{"formula": "InGaSe2", "sg": "Pmma", "case": "Pb substituting for In, 1 in 8", "xc": "r²SCAN+D3(BJ)", "lattice parameter along the a axis [angstrom]": 16.68, "lattice parameter b [angstrom]": 3.897, "unit cell dimension c [angstrom]": 6.832, "average distance from the dopant site to its 4 nearest neighbors [angstrom]": 2.796, "relative variation of the volume per atom [%]": 1.234}
{"formula": "Ca1 O2 Zn1", "sg": "P3121, no. 152", "case": "substitutional Ga on the Zn site (GaZn), 1-in-9 replacement", "xc": "r2SCAN", "lattice parameter along the a axis [angstrom]": 5.427, "unit cell dimension c [angstrom]": 6.374, "average distance from the dopant site to its 4 nearest neighbors [angstrom]": 1.867, "relative variation of the volume per atom [%]": -0.037}
{"formula": "η-Ti4Ni2O", "case": "substitutional Mo on the Ti site (MoTi) (16-fold site), 1-in-16 replacement", "xc": "PBEsol", "lattice parameter along the a axis [angstrom]": 11.18, "average distance from the dopant site to its 2 nearest neighbors [angstrom]": 2.103, "relative variation of the volume per atom [%]": -0.104}
{"formula": "L12 trinickel aluminide", "xc": "PBEsol", "lattice parameter along the a axis [angstrom]": 3.519, "ρ_calc [g/cm3]": 7.737, "nearest-neighbor distance averaged over all atoms [angstrom]": 2.488, "shortest nearest-neighbor distance [angstrom]": 2.488, "experiment": "a = 3.56 Å, density = 7.5 g/cm³"}
{"formula": "Si5C7", "sg": "Pm", "case": "As substituting for Si (site 5 of 5), 1 in 20", "xc": "r2SCAN", "lattice parameter along the a axis [angstrom]": 5.318, "lattice parameter b [angstrom]": 3.008, "unit cell dimension c [angstrom]": 7.510, "average distance from the dopant site to its 3 nearest neighbors [angstrom]": 1.919, "relative variation of the volume per atom [%]": 0.377}
{"formula": "ordered CdS0.2Te0.8", "sg": "I-4m2, no. 119", "case": "substitutional Se on the S site (SeS), 1-in-5 replacement", "xc": "r2SCAN", "lattice parameter along the a axis [angstrom]": 4.560, "unit cell dimension c [angstrom]": 31.96, "average distance from the dopant site to its 4 nearest neighbors [angstrom]": 2.708, "relative variation of the volume per atom [%]": 0.525}
{"formula": "ordered FeGa0.25Al0.75", "sg": "Pmmm, no. 47", "case": "substitutional Mn on the Fe site (MnFe) (next to 6 Al and 2 Ga), 1-in-16 replacement", "xc": "PBEsol", "lattice parameter along the a axis [angstrom]": 2.856, "lattice parameter b [angstrom]": 4.030, "unit cell dimension c [angstrom]": 8.061, "average distance from the dopant site to its 8 nearest neighbors [angstrom]": 2.525, "relative variation of the volume per atom [%]": 0.530}
{"formula": "GdNbO4 (gadolinium niobate)", "sg": "C2/c, no. 15", "case": "substitutional Cu on the Nb site (CuNb), with 25% copper", "xc": "PBEsol", "lattice parameter along the a axis [angstrom]": 6.940, "lattice parameter b [angstrom]": 11.01, "unit cell dimension c [angstrom]": 5.033, "average distance from the dopant site to its 4 nearest neighbors [angstrom]": 1.867, "relative variation of the volume per atom [%]": -1.410}